[HSE06] RbSbO3 (R-3): theoretical lowest direct bandgap = 4.48 eV
[r2SCAN+U] FeAl3O6 (R-3): modulus of rigidity = 138 GPa, Young's modulus = 348 GPa